the reaction cyclo[C(C(CH2)(CH3))CHCHC(CH3)(O)CHCH]* + O* → cyclo[C(C(CH)(CH3))CHCHC(CH3)(O)CHCH]* + OH* on Ru(10-11) was studied in optB88-vdW//rev-vdW-DF2 (remark: not checked against measurements), where its reaction energy with each species adsorbed separately equals 0.61 eV.